Computed values

a-InZnO (In:Zn = 5:1), O atom (neighbours In at 2.03 Å (which has 5 O), In at 2.07 Å (5 O), In at 2.13 Å (5 O); 3.86 Å from the defect) at an O vacancy with one H 2.3 Å away (charge -1; as H on metal; the missing O was bonded to 1 In and 2 Zn; the metals nearest to the vacant site are Zn at 1.5 Å, Zn at 1.6 Å, In at 1.8 Å, In at 3.0 Å and In at 3.7 Å) | r2SCAN meta-GGA (remark: not checked against measurements; a learned potential made the glass; it may ionize in a larger cell; metals trap two of the electrons, and in HSE06 such forms are almost never as stable as charge +1; without the cell's charged background, about 0.2 eV higher per unit of positive charge; with the core hole its sign may differ) | O 1s binding energy shift without final-state effects, relative to the O average in the defect-free film: -0.13 eV | O 1s binding energy shift in the initial-state approximation, relative to the same atom without the defect: -0.49 eV
amorphous indium gallium zinc oxide with an atomic ratio of In:Ga:Zn = 3:2:1, O atom (bonded to 2 In, 1 Ga and 1 Zn; 2.73 Å from the defect) at interstitial H (charge -1; as H on metal; nearest metals Zn at 1.8 Å, In at 1.9 Å, Ga at 2.6 Å, Ga at 3.0 Å and In at 3.0 Å) | r2SCAN meta-GGA (remark: not checked against measurements; a learned potential made the glass; usually not the lowest form at this charge; without the cell's charged background, about 0.2 eV higher per unit of positive charge; with the core hole its sign may differ) | O 1s binding energy shift without final-state effects, relative to the O average in the defect-free film: 0.38 eV | O 1s binding energy shift in the initial-state approximation, relative to the same atom without the defect: -0.31 eV
a-InGaO (In:Ga = 1:2), O atom (bonded to 1 In and 2 Ga; 2.91 Å from the defect) at an O vacancy holding one H (charge +1; as H on metal; the missing O was bonded to 1 In and 2 Ga; nearest metals Ga at 1.8 Å, Ga at 1.9 Å, In at 2.1 Å, Ga at 3.0 Å and Ga at 3.3 Å) | r2SCAN meta-GGA (remark: not checked against measurements; a learned potential made the glass; without the cell's charged background, about 0.2 eV higher per unit of positive charge; with the core hole its sign may differ) | O 1s binding energy shift without final-state effects, relative to the O average in the defect-free film: 0.70 eV | O 1s binding energy shift in the initial-state approximation, relative to the same atom without the defect: 0.08 eV
a-GaZnO (Ga:Zn = 5:1), O atom (bonded to 3 Ga; 3.74 Å from the defect) at an O vacancy holding two H (charge 0; as two H on metals; the missing O was bonded to 3 Ga; nearest metals Ga at 1.7 Å, Ga at 1.9 Å, Ga at 2.3 Å, Ga at 3.3 Å and Ga at 3.4 Å) | r2SCAN meta-GGA (remark: not checked against measurements; a learned potential made the glass; with the core hole its sign may differ) | O 1s binding energy shift without final-state effects, relative to the O average in the defect-free film: 0.24 eV | O 1s binding energy shift in the initial-state approximation, relative to the same atom without the defect: -0.04 eV
amorphous indium gallium zinc oxide with an atomic ratio of In:Ga:Zn = 1:4:1, O atom (bonded to 1 In and 2 Ga; 3.99 Å from the defect) at an O vacancy holding two H (charge +2; as one H on metal and a hydroxyl; the missing O was bonded to 3 Ga; nearest metals Ga at 1.5 Å, Zn at 2.9 Å, Ga at 3.0 Å, Ga at 3.0 Å and Ga at 3.0 Å) | r2SCAN meta-GGA (remark: not checked against measurements; a learned potential made the glass; includes a lasting rearrangement of the glass; without the cell's charged background, about 0.2 eV higher per unit of positive charge; with the core hole its sign may differ) | O 1s binding energy shift without final-state effects, relative to the O average in the defect-free film: -0.05 eV | O 1s binding energy shift in the initial-state approximation, relative to the same atom without the defect: 0.05 eV
amorphous indium gallium zinc oxide with an atomic ratio of In:Ga:Zn = 2:1:3, O atom (bonded to 1 In and 2 Zn; 3.84 Å from the defect) at an O vacancy (charge +2; the missing O was bonded to 2 In and 1 Zn; nearest metals Zn at 2.1 Å, In at 2.4 Å, In at 2.8 Å, Zn at 3.1 Å and Zn at 3.1 Å) | r2SCAN meta-GGA (remark: not checked against measurements; a learned potential made the glass; includes a lasting rearrangement of the glass; without the cell's charged background, about 0.2 eV higher per unit of positive charge; with the core hole its sign may differ) | O 1s binding energy shift without final-state effects, relative to the O average in the defect-free film: -0.27 eV | O 1s binding energy shift in the initial-state approximation, relative to the same atom without the defect: -0.18 eV
amorphous indium gallium zinc oxide with an atomic ratio of In:Ga:Zn = 5:1:6, O atom (bonded to 1 Ga and 2 Zn; 3.88 Å from the defect) at interstitial H (charge -1; as a hydroxyl; nearest metals Zn at 2.4 Å, In at 2.4 Å, Zn at 2.4 Å, In at 2.5 Å and Zn at 2.9 Å) | r2SCAN meta-GGA (remark: not checked against measurements; a learned potential made the glass; the structure isn't a minimum in HSE06; it may ionize in a larger cell; metals trap two of the electrons, and in HSE06 such forms are almost never as stable as charge +1; without the cell's charged background, about 0.2 eV higher per unit of positive charge; with the core hole its sign may differ) | O 1s binding energy shift without final-state effects, relative to the O average in the defect-free film: 0.13 eV | O 1s binding energy shift in the initial-state approximation, relative to the same atom without the defect: 0.13 eV
amorphous indium gallium zinc oxide with an atomic ratio of In:Ga:Zn = 2:3:1, O atom (bonded to 1 In and 2 Ga; 3.34 Å from the defect) at interstitial H (charge -1; as H on metal; nearest metals In at 1.7 Å, Zn at 2.7 Å, Zn at 2.9 Å, Ga at 3.3 Å and Ga at 3.8 Å) | r2SCAN meta-GGA (remark: not checked against measurements; a learned potential made the glass; usually not the lowest form at this charge; includes a lasting rearrangement of the glass; without the cell's charged background, about 0.2 eV higher per unit of positive charge; with the core hole its sign may differ) | O 1s binding energy shift without final-state effects, relative to the O average in the defect-free film: -0.41 eV | O 1s binding energy shift in the initial-state approximation, relative to the same atom without the defect: 0.20 eV
a-In$_{2}$O$_{3}$, O atom (bonded to 3 In; 3.79 Å from the defect) at an O vacancy (charge 0; the missing O was bonded to 4 In; nearest metals In at 1.7 Å, In at 2.2 Å, In at 2.3 Å, In at 2.6 Å and In at 3.8 Å) | r2SCAN meta-GGA (remark: not checked against measurements; a learned potential made the glass; it may ionize in a larger cell; includes a lasting rearrangement of the glass; with the core hole its sign may differ) | O 1s binding energy shift without final-state effects, relative to the O average in the defect-free film: -0.09 eV | O 1s binding energy shift in the initial-state approximation, relative to the same atom without the defect: -0.05 eV
a-InGaO (In:Ga = 2:1), O atom (bonded to 2 In and 1 Ga; 3.89 Å from the defect) at an O vacancy holding one H (charge -1; as H on metal; the missing O was bonded to 2 In and 1 Ga; nearest metals Ga at 1.5 Å, In at 2.0 Å, In at 2.6 Å, In at 3.2 Å and Ga at 3.2 Å) | r2SCAN meta-GGA (remark: not checked against measurements; a learned potential made the glass; it may ionize in a larger cell; metals trap two of the electrons, and in HSE06 such forms are almost never as stable as charge +1; without the cell's charged background, about 0.2 eV higher per unit of positive charge; with the core hole its sign may differ) | O 1s binding energy shift without final-state effects, relative to the O average in the defect-free film: -0.50 eV | O 1s binding energy shift in the initial-state approximation, relative to the same atom without the defect: 0.04 eV
a-GaZnO (Ga:Zn = 2:1), O atom (bonded to 2 Ga and 2 Zn; 2.65 Å from the defect) at interstitial H (charge -1; as H on metal; nearest metals Ga at 1.6 Å, Zn at 1.9 Å, Ga at 3.0 Å, Ga at 3.3 Å and Ga at 3.6 Å) | r2SCAN meta-GGA (remark: not checked against measurements; a learned potential made the glass; usually not the lowest form at this charge; includes a lasting rearrangement of the glass; without the cell's charged background, about 0.2 eV higher per unit of positive charge; with the core hole its sign may differ) | O 1s binding energy shift without final-state effects, relative to the O average in the defect-free film: -0.02 eV | O 1s binding energy shift in the initial-state approximation, relative to the same atom without the defect: 0.13 eV
amorphous Ga-Zn oxide (Ga:Zn = 1:2), O atom (bonded to 1 Ga and 2 Zn; 3.79 Å from the defect) at an O vacancy (charge +2; the missing O was bonded to 1 Ga and 2 Zn; nearest metals Zn at 1.9 Å, Ga at 2.2 Å, Zn at 2.6 Å, Ga at 3.2 Å and Ga at 3.9 Å) | r2SCAN meta-GGA (remark: not checked against measurements; a learned potential made the glass; includes a lasting rearrangement of the glass; without the cell's charged background, about 0.2 eV higher per unit of positive charge; with the core hole its sign may differ) | O 1s binding energy shift without final-state effects, relative to the O average in the defect-free film: -0.12 eV | O 1s binding energy shift in the initial-state approximation, relative to the same atom without the defect: -0.09 eV
a-InZnO (In:Zn = 1:1), O atom (bonded to 3 In and 1 Zn; 3.99 Å from the defect) at interstitial H (charge -1; as H on metal; nearest metals In at 1.9 Å, In at 2.0 Å, In at 2.6 Å, In at 3.2 Å and In at 3.5 Å) | r2SCAN meta-GGA (remark: not checked against measurements; a learned potential made the glass; usually not the lowest form at this charge; without the cell's charged background, about 0.2 eV higher per unit of positive charge; with the core hole its sign may differ) | O 1s binding energy shift without final-state effects, relative to the O average in the defect-free film: -0.18 eV | O 1s binding energy shift in the initial-state approximation, relative to the same atom without the defect: -0.09 eV
amorphous In-Ga oxide (In:Ga = 1:5), O atom (bonded to 1 In and 2 Ga; 3.19 Å from the defect) at an O vacancy holding one H (charge -1; as H on metal; the missing O was bonded to 1 In and 2 Ga; nearest metals Ga at 1.6 Å, In at 1.7 Å, Ga at 2.2 Å, Ga at 3.3 Å and In at 3.4 Å) | r2SCAN meta-GGA (remark: not checked against measurements; a learned potential made the glass; metals trap two of the electrons, and in HSE06 such forms are almost never as stable as charge +1; includes a lasting rearrangement of the glass; without the cell's charged background, about 0.2 eV higher per unit of positive charge; with the core hole its sign may differ) | O 1s binding energy shift without final-state effects, relative to the O average in the defect-free film: -0.46 eV | O 1s binding energy shift in the initial-state approximation, relative to the same atom without the defect: -0.37 eV
amorphous InGaZnO4, O atom (bonded to 2 In, 1 Ga and 1 Zn; 2.93 Å from the defect) at an O vacancy (charge +2; the missing O was bonded to 3 In; nearest metals In at 2.1 Å, In at 2.2 Å, In at 2.4 Å, Ga at 3.2 Å and In at 3.3 Å) | r2SCAN meta-GGA (remark: not checked against measurements; a learned potential made the glass; without the cell's charged background, about 0.2 eV higher per unit of positive charge; with the core hole its sign may differ) | O 1s binding energy shift without final-state effects, relative to the O average in the defect-free film: 0.21 eV | O 1s binding energy shift in the initial-state approximation, relative to the same atom without the defect: 0.20 eV
a-GaZnO (Ga:Zn = 1:5), O atom (bonded to 1 Ga and 2 Zn; 2.91 Å from the defect) at an O vacancy holding two H (charge +2; as one H on metal and a hydroxyl; the missing O was bonded to 1 Ga and 3 Zn; nearest metals Ga at 1.8 Å, Zn at 1.9 Å, Zn at 2.5 Å, Ga at 3.2 Å and Zn at 3.2 Å) | r2SCAN meta-GGA (remark: not checked against measurements; a learned potential made the glass; without the cell's charged background, about 0.2 eV higher per unit of positive charge; with the core hole its sign may differ) | O 1s binding energy shift without final-state effects, relative to the O average in the defect-free film: 0.24 eV | O 1s binding energy shift in the initial-state approximation, relative to the same atom without the defect: 0.17 eV